Simulation summary

SevenNet-0 (machine-learned potential) run on HfMoP2 in Imm2, -2.4% uniaxial strain along [001], other dimensions held finished: strain energy per atom = 6.853 meV atom⁻¹, σ_uniaxial (tensile > 0) = -5.809 GPa
PBE+D3(BJ) run on Ti2ZrS3Se3 in No. 156 finished: volume = 20.4 Å3/atom
EAM (force field) run on CoNi2Cu3 in Cm finished: lowest zone-center optical phonon frequency (negative if imaginary) = 108.6 cm-1
PBEsol run on ordered Sc0.125Al0.875N in No. 8 finished: calculated bandgap energy = 3.93 eV